Calculated properties

Calculations on As2Ba4S (Fd-3m, cubic) with PBEsol yield a heat of formation of -1.29 eV atom⁻¹.
Calculations on CuLa2NiPd (P21/m, monoclinic) with PBEsol yield a Debye temperature from elastic wave velocities of 177.4 K.
With r²SCAN+D3(BJ)-ATM+SOC, we obtain for a freestanding sheet of F2NbS2 (P-1, triclinic) (layer count 2) an electron affinity of 3.81 eV.
With r2SCAN, we obtain for Hf3Zn2(101) surface (P4/mmm, tetragonal) (slab thickness = 9.5 Å) an average DOS within approximately ±0.2 eV of the Fermi level of 0.782 states/eV per atom.
With LDA, we obtain for a neutral carbon monovacancy (site 1 of 2) in C3O2Zr6 (C2/m, monoclinic) (33-atom cell, chemical potentials of the pure elements) (remark: doubtful: it includes the strain energy of another functional's geometry) an E_form of 2.92 eV.
With r2SCAN, we obtain for a neutral silicon monovacancy (site 2 of 7) in GeSi7Sn4 (Cm, monoclinic) (supercell of 36 atoms) an average DOS within approximately ±0.4 eV of the Fermi level of 0.155 states/eV per atom.
With PBEsol, we obtain for La2MgY (I-4m2, tetragonal) an average DOS within approximately ±0.4 eV of the Fermi level of 1.444 states/eV per atom.
With r2SCAN, we obtain for Ta2Nb2Mn (I4/mmm) an a of 3.168 angstrom and a lattice parameter c of 16.37 angstrom.